ωB97M-V/SMD//B3LYP-D4 predicts that the H₃PO₄-aided reaction of Si(NH₂)₃-NHSi(OH)₃ (SiN cluster model) with liquid water to break the Si-N bond (3 extra explicit H2O, [etchant] = 1 M, associative alternative to the lowest pathway found) (remark: this method missed its lab check; ωB97M-V's Si-N barriers are far below those from measured etch rates) has an activation free energy at 25 °C (largest rise from the reactants or any earlier minimum) of 50.6 kJ/mol. ωB97M-V/SMD//B3LYP-D4 predicts that the aqueous oxidation of the Si-H bond of Si(OSiH3)(SiH3)2-H (a cluster model of silicon's native oxide) by HO2⁻ (3 more waters included explicitly, 1 mol dm⁻³ etchant, oxidation proceeds stepwise) (remark: this method missed its lab check; probably too high, as this functional overestimates saddles with a long O-O bond) has an activation free energy at 25 °C (largest rise from the reactants or any earlier minimum) of 61.5 kJ/mol, a log10 k (Eyring, per bond, k in s⁻¹, 25 °C, 1 M etchant) of 2.0 and a log10 of the bimolecular Eyring rate constant per bond (L mol⁻¹ s⁻¹, 25 °C, dilute limit) of 3.2.